Calculated properties

compound  space group  case  functional  remark  work function [eV]
ScTi2PtN  I4/mcm  (100) surface, 5.7 Å film  GAM  -  3.07
CuNi8(110) surface  I4/mmm, #139  5.2-Å-thick slab  r²SCAN  -  4.91
LaSc2Al3  P4/mmm  (110) surface, 7.3 Å film  r2SCAN+SOC  -  3.58
C5OTi6(010) surface  C2/m, #12  4.5-Å-thick slab  r²SCAN  -  4.01
Al7Ti3(110) surface  C2/m, #12  11.2-Å-thick slab  HSE06  -  3.98
Ga5IrSc3(10-10) surface  P-62m, #189  22.8-Å-thick slab  optB88-vdW  -  3.75
Nb5V(110) surface  C2/m, #12  12.2-Å-thick slab  LDA  -  3.37
NiS2(100) surface  Pnnm, #58  9.0-Å-thick slab  HSE06  -  5.27
BaHg2  Imma  (110) surface, 10.8 Å film  WC  -  1.60
AlZr4(110) surface  I4/m, #87  9.9-Å-thick slab  HSE06  -  3.31
C4Mo3Ta3(110) surface  P4mm, #99  6.6-Å-thick slab  r²SCAN  -  3.97
YGeS  I4/mmm  (100) surface, 7.5 Å film  LDA  -  4.90
BaGePd2(11-20) surface  P63/mmc, #194  4.4-Å-thick slab  GGA-PBEsol  doubtful  3.47
CuMnPt3(001) surface  Cmcm, #63  7.7-Å-thick slab  GGA-PBEsol  not the ground state  5.13
Al2MoRh3(110) surface  P4/mmm, #123  8.1-Å-thick slab  r2SCAN-L  -  4.63
Ca3Ga3Ge2Pd(10-10) surface  P-62m, #189  17.9-Å-thick slab  GGA-PBEsol  -  3.11
ScHfCoZn  P4mm  (110) surface, 4.5 Å film  HSE06  -  3.86
VPdAu  I4mm  (110) surface, 13.6 Å film  HSE06  -  4.21
AgAlCu5Pt(11-20) surface  R3m, #160  10.4-Å-thick slab  HSE06  -  4.68
Al2CNb3(001) surface  P4132, #213  7.1-Å-thick slab  HSE06  -  3.95
Ca8Mg2Rh(001) surface  C2/m, #12  13.4-Å-thick slab  r²SCAN  -  2.92
NiPd5(10-10) surface  R32, #155  5.4-Å-thick slab  GGA-PBEsol  -  4.99
CaMg5Y4(110) surface  P4/mmm, #123  10.7-Å-thick slab  HSE06  -  3.50
GeNiPd(10-10) surface  P-62m, #189  10.8-Å-thick slab  GGA-PBEsol  -  4.71